crystal & system & method & remark & base-10 logarithm of the forward rate per unoccupied site in s⁻¹, from the gas at 1 Torr, 150 °C & base-10 logarithm of the forward rate per unoccupied site in s⁻¹, from the gas at 1 Torr, 250 °C & base-10 logarithm of the forward rate per unoccupied site in s⁻¹, from the gas at 1 Torr, 350 °C & log10 of the rate coefficient in s⁻¹ for crossing the activation barrier from the adsorbed state, 150 °C & log10 of the rate coefficient in s⁻¹ for crossing the activation barrier from the adsorbed state, 250 °C & log10 of the rate coefficient in s⁻¹ for crossing the activation barrier from the adsorbed state, 350 °C \\
\hline
a-SiO2, 1.4 free OH per square nanometre & ligand transfer O* + COCl2 → O-COCl* + Cl*, which hands Cl to a top Si atom (originally bonded to 4 O), 1.45 nm² cell & transition-state theory on ωB97M-V//r²SCAN+rVV10 with a CCSD(T) cluster correction & not checked against measurements; one patch of a glass that a learned potential made; the site is in a strained three-membered ring; the surface is metastable, as it has a lower form & -15.3 & -12.3 & -10.2 & -9.8 & -5.7 & -2.8 \\